We ran PBEsol on the (11-20) facet of trigonal ZnMgO2 (P3m1) (film thickness 9.9 Å) and found that its theoretical electronic band gap is 1.95 eV. As measured, Mg0.5Zn0.5O (alloy) has a band gap of 4.5 eV (film). We ran LDA on a free-standing 2D crystal of monoclinic SnGe3Se4 (P21/m) (2L) and found that its CBM depth below vacuum is 4.06 eV. We ran LDA on a free-standing 2D crystal of orthorhombic Sb2Se3 (Pnma) (1-layer) and found that its CBM depth below vacuum is 4.57 eV. In experiments on Sb2Se3 (Pnma), the electron affinity is 4.15 eV. We ran PET-MAD-S 1.6 (machine-learned potential) on V substituting for Nb in Ta2NbC3 (P-3m1) (1 in 4) and found that its substitution energy E_sub is 0.36 eV. When a free-standing 2D crystal of monoclinic AlCl3 (C2/m) (3L) is calculated with HSE06, the IP is 8.78 eV. We ran PBEsol on the (100) facet of tetragonal CrLi2F6 (P42/mnm) (film thickness 9.1 Å) and found that its theoretical electronic band gap is 0.00 eV. When trigonal Pt3TeSe5 (P3m1) is calculated with r²SCAN+rVV10 (remark: doubtful: it relaxed to a cell whose proportions differ from the given one's by over 8%), the DOS near E_F (about ±0.4 eV) is 0.221 states/eV per atom. We ran r²SCAN on tetragonal Pb2SeS (P4/mmm) and found that its bulk modulus K is 56 GPa. When a neutral vacancy on the C sublattice (V_{C}) (3-fold site) in rhombohedral WSiC2 (R3m) (relative to the pure elements, supercell of 28 atoms) is calculated with LDA (remark: doubtful: it includes the strain energy of another functional's geometry), the formation energy is 1.20 eV. When the (110) surface of 3C-SiC (F-43m) (9.2 Å film, hydrogen-capped) is calculated with PBE, the IP is 5.10 eV. When MgMn6AlGa2As3 (P-6m2) is calculated with PET-OMat-S (machine-learned potential), the formation enthalpy is -0.19 eV atom⁻¹. When trigonal Pb3SSe2 (P-3m1) is calculated with HSE06@PBE, the theoretical E_g (direct) is 0.780 eV. We ran PBEsol on the (010) facet of monoclinic CSi7 (Cm) (film thickness 7.3 Å) and found that its surface formation energy is 1.28 J/m^2. When a thin film exposing the (11-20) face of Y2C (~7 Å thick) is calculated with HSE06, the theoretical electronic band gap is 0.00 eV. We ran PET-OMat-S+D3(BJ) (machine-learned potential) on a free-standing 2D crystal of beta-InSe (2L) and found that its cleavage energy E_cl is 0.32 J/m^2. We ran PBEsol on the (110) surface of TaTiC2 (P4/mmm) (10.9 Å film) and found that its mean nearest-neighbour distance is 2.119 Å, its film thickness t from the outermost nuclear positions is 8.829 Å and its shortest interatomic contact is 2.047 Å. We ran PET-OMat-S (machine-learned potential) on a neutral vacancy on the In sublattice (V_{In}) in tetragonal AlInSb2 (P-4m2) (relative to the pure elements, supercell of 32 atoms) and found that its formation energy is 2.22 eV. We ran MS2 on the (110) facet of fluorite SrF2 (Fm-3m) (film thickness 12.0 Å) (remark: doubtful: it includes the strain energy of another functional's geometry) and found that its surface formation energy is 0.59 J/m^2. In the lab, SrF2 (fluorite, Fm-3m) shows a surface energy of 0.42 J/m² (controlled cleavage). When the (100) surface of ZrO2 (Pca21) (5.2 Å film) is calculated with HSE06@PBE, the CBM depth below vacuum is 2.88 eV. When ZrO2 (phase not stated) is measured, the electron affinity is 2.07 eV. We ran SCAN on monoclinic CsGeBr2Cl (Cm) (remark: doubtful: it includes the strain energy of another functional's geometry) and found that its CsGeCl3–CsGeBr3 mixing energy (R3m endmembers as reference) is 1.825 meV/atom. When hexagonal NbTa5N6 (P-62m) is calculated with MACE-MPA-0 (machine-learned potential), the formation enthalpy is -1.03 eV atom⁻¹. We ran PBEsol on D019 AlTi3 and found that its cell parameter a is 5.692 Å and its unit-cell edge length c is 4.599 Å. Experimentally, it has a = 5.77, c = 4.62 Å (DO19). When B substituting for C (site 3 of 3) in Hf3W3C5 (Cm) (20% B) is calculated with PBEsol, the DOS near E_F (about ±0.4 eV) is 0.286 states/eV per atom. We ran PBEsol on Sn incorporated on the Sb sublattice (Sn_{Sb}) in trigonal Mn2CaSb2 (P-3m1) (on 1 of 12 sublattice sites) (remark: doubtful) and found that its total spin moment m_s of the cell is 0.131 μ_B and its maximum site-projected spin moment is 4.175 μ_B.